Hg3Cd3STe5 (space group Pmmm), at 3 GPa
functional: DFT-r2SCAN
volume: 25.7 Å³ per atom